Calculated properties

[r²SCAN] S on Si's site with added H near the interface of SiO2 on Si(001) (model 3), 3.7 Å into the Si from interface 1 (remark: one site in one model; not checked against measurements): defect binding energy (positive if binding is favorable) relative to H_i placed 8.3 Å inside the Si, with the Fermi energy at the VBM of Si = 1.65 eV, energy gained on trapping H from an interstitial site 8.3 Å deep in the Si with EF at Si midgap = 2.03 eV, H binding energy referenced to an interstitial site 8.3 Å inside the Si (Fermi energy at the CBM of Si, positive if favorable) = 1.70 eV